First-principles data

- monoclinic AsMgSbZn$_{2}$ [C2/m]: HSE (remark: doubtful: it includes the strain energy of another functional's geometry) mixing energy relative to MgZn$_{2}$As$_{2}$ and MgZn$_{2}$Sb$_{2}$ in the P$\bar{3}$m1 structure 25.73 meV per atom